DFT results

Formula, Symmetry, Theory, E_f [eV per atom]
MoRe₃S₄Te₄, "R3m, rhombohedral", LDA, -0.56
La2ZnZrO6, Fm-3m, GGA-PBEsol, -2.93